Calculated properties

1. orthorhombic FeRu3 (Pmmn): r2SCAN orbital-resolved DOS at E_F for Fe 3d (eV⁻¹ per Fe atom) 0.58, orbital-resolved DOS at E_F for Ru 4d (eV⁻¹ per Ru atom) 0.79
2. monoclinic Sc4NBr3Cl2 (C2/m): r2SCAN heat of formation -1.91 eV per atom
3. monoclinic K2MnCrN4 (C2): HSE06 theoretical energy gap 0.00 eV
4. tetragonal ScTiFe2 (P4/mmm): r2SCAN CIELAB lightness 75, CIELAB red-green coordinate a* 3, CIE 1976 b* coordinate 2, colour coordinate C* (CIELAB) 4